At the HSE06 ΔSCF on r2SCAN geometries level, a Ga atom (neighbours O at 1.89, 1.92, 1.95 and 2.01 Å; H at 1.67 Å; nearest metal Ga at 3.00 Å; 1.67 Å from the defect) at interstitial H (charge -1; as H on metal; nearest metals Ga at 1.7 Å, Zn at 1.8 Å, Zn at 2.6 Å, In at 3.0 Å and Ga at 3.1 Å) in a-InGaZnO4 model prepared by cooling at 270 K/ps (remark: not checked against measurements; a learned potential made the glass; usually not the lowest form at this charge; without the cell's charged background, about 0.2 eV higher per unit of positive charge) shows a Ga 2p XPS binding energy shift vs. the mean over Ga atoms in the defect-free film of -0.28 eV.
At the r2SCAN ΔSCF level, a Ga atom (with a share of the trapped electrons; neighbours O at 1.87, 1.91 and 1.95 Å; nearest metal Ga at 2.52 Å; 1.26 Å from the defect) at an O vacancy (charge 0; the missing O was bonded to 3 Ga; nearest metals Ga at 1.3 Å, Ga at 1.7 Å, Ga at 2.4 Å, Ga at 3.3 Å and Ga at 3.7 Å) in Ga2O3 in the amorphous phase (remark: not checked against measurements; a learned potential made the glass) shows a Ga 2p XPS binding energy shift vs. the mean over Ga atoms in the defect-free film of -0.26 eV.
According to LAK ΔSCF on r2SCAN geometries, the nearest metal to an H on metal at an O vacancy holding one H (charge -1; with two electrons trapped on metals) in non-crystalline In–Ga–Zn oxide with [In]:[Ga]:[Zn] = 1:3:6 (remark: not checked against measurements; a learned potential made the glass; without the cell's charged background, about 0.2 eV higher per unit of positive charge; some sites may ionize in a larger cell; most sites are probably less stable than at charge +1) has a site-averaged Ga 2p CLS (6 Ga sites, site BE minus mean Ga BE in the defect-free film) of 0.17 eV, a minimum Ga 2p core-level binding-energy shift over 6 Ga sites (relative to the Ga mean in the defect-free film) of -0.27 eV and an E_b(Ga 2p, highest of 6 Ga sites) − E_b(Ga 2p, defect-free film mean) of 0.50 eV.
According to r2SCAN ΔSCF, a Ga atom (neighbours O at 1.83, 1.96, 1.98 and 2.05 Å; H at 1.67 Å; nearest metal Zn at 2.99 Å; 1.67 Å from the defect) at an O vacancy holding one H (charge -1; as H on metal; the missing O was bonded to 3 Ga; nearest metals Ga at 1.8 Å, Ga at 2.0 Å, Ga at 2.3 Å, In at 2.8 Å and Ga at 2.9 Å) in non-crystalline In–Ga–Zn oxide with [In]:[Ga]:[Zn] = 1:4:1 (remark: not checked against measurements; a learned potential made the glass; metals trap two of the electrons, and in HSE06 such forms are almost never as stable as charge +1; includes a lasting rearrangement of the glass; without the cell's charged background, about 0.2 eV higher per unit of positive charge) has a Ga 2p XPS binding energy shift vs. the mean over Ga atoms in the defect-free film of 0.34 eV.
At the r2SCAN ΔSCF level, the P_N-F_i associate in GaN (gallium(III) nitride) (charge +3, atom: Ga with 2 N at 1.83 to 1.85 Å and 1 P at 2.15 Å, 2.2 Å from the defect) (remark: such values missed their lab check, which had only other elements) shows a Ga 2p BE shift vs. pristine crystal of 1.70 eV, a Ga 2p initial-state CLS vs. defect-free bulk of 2.10 eV and a final-state term of the Ga 2p CLS (referenced to the defect-free bulk) of -0.40 eV.